Calculated properties

AM05 run on Ta-Mo compound Ta2Mo5 [No. 166], biaxially strained by +2% in the (10-10) plane finished: calculated bandgap energy = 0.0 eV